Calculated properties

Crystal & Symmetry & System & Functional & Result \\
\hline
Pt$_3$Ga$_5$Si & P3m1, No. 156 & - & r²SCAN, from the optical spectrum & Drude plasma frequency 6.86 eV \\
LuPdZn & P-62m & - & DFT-r2SCAN & theoretical electronic band gap 0.00 eV \\
LiInI & P4/nmm, No. 129 & - & r²SCAN+rVV10 & heat of formation -0.85 eV per atom \\
Cs$_2$VOF$_5$ & Imm2, No. 44 & - & DFT-HSE06 & theoretical direct gap E$_g$^dir 4.96 eV \\
CsTi2Bi2O & P4/mmm & - & r²SCAN+rVV10 & average volume per atom 25.9 Å3/atom \\
Ti3Tc2H2 & I4/mmm & - & DFT-r2SCAN & magnetic moment per atom 0.00 μB per atom \\
NaW$_2$O$_6$ & P4/mmm, No. 123 & - & DFT-r2SCAN & width of the transparency window above the lowest plasmon 1.45 eV; width of the energy window where the principal components of Re ε differ in sign 0.00 eV; chroma √(a*² + b*²) 67; L* colour parameter 34; CIE a* 67; b* color value (+ yellow, − blue) 3 \\
Ni$_3$CdInS$_2$ & R$\bar{3}$m, No. 166 & compare: mixture & PBEsol against the same mixture & energy above the competing phase assemblage at the GGA-PBEsol level -17 meV atom⁻¹ \\
12R-PbI$_2$ & - & - & derived from a calculation of effective masses (r²SCAN on HSE06+D3's structure, without spin-orbit coupling) & average in-plane hole effective mass (r2SCAN) 0.79 m_e \\
MgIn$_2$Se$_4$ & I$\bar{4}$, No. 82 & - & DFT-HSE06 & theoretical direct gap E$_g$^dir 2.30 eV \\
Ba2NiSe & Cmcm & - & DFT-r2SCAN & theoretical electronic band gap 0.00 eV \\
cubic Al1 Cl6 Cs2 Na1 & Fm$\bar{3}$m & - & time-dependent LDA & main EELS peak energy (TDDFT) 21.8 eV \\